CaIn₄Bi₂ in C2/m, #12 | HSE06 | lowest zone-centre optic mode frequency (negative when imaginary): 35.78 1/cm
AuAlSiSe4 in I-4 | r2SCAN | lowest zone-centre optic mode frequency (negative when imaginary): 30.43 1/cm
PF3 in Ama2, at 2 GPa | HSE06+D3(BJ) | lowest zone-centre optic mode frequency (negative when imaginary): 58.84 1/cm
Fr2NbSeBr5 in I4mm | PET-MAD-S 1.6 (machine-learned potential) | lowest zone-centre optic mode frequency (negative when imaginary): -48.11 1/cm
3R-NbS2 in R3m, +3% shear strain between [11-20] and [0001] | HSE06+D3(BJ) | lowest zone-centre optic mode frequency (negative when imaginary): 235.0 1/cm
BaSrPdSi in R3m, #160 | PBEsol | lowest zone-centre optic mode frequency (negative when imaginary): 65.52 1/cm | phonon-limited basal-plane resistivity at 300 K: 44.64 μΩ·cm | phonon-induced electrical resistivity in the c direction at 300 K: 521.3 μΩ·cm | λ_e-ph: 0.324 | electron MFP at 300 K: 7.107 nm
TaZrMn4 in F-43m | HSE06 (remark: doubtful) | lowest zone-centre optic mode frequency (negative when imaginary): 94.61 1/cm
Ca2AgAl7 in P-4m2 | PET-MAD-S 1.6 (machine-learned potential) | lowest zone-centre optic mode frequency (negative when imaginary): 69.16 1/cm